First-principles data

Compound & Case & Functional & Remark & ΔE$_r$ for forming the adsorbed products from the non-interacting reactants [eV] \\
\hline
amorphous HfO2 with 6.7 OH per nm² & reaction HfCl4 → HfCl3* + Cl* at a full inhibitor layer of 1-hexyne (bound by BuCCH + OH* → C6H9* + H2O; 5.0 per nm²), less one molecule per cell,, 1.19 nm² cell & optB88-vdW//r2SCAN+rVV10 & not checked against measurements; one patch of a glass that a learned potential made & -1.37 \\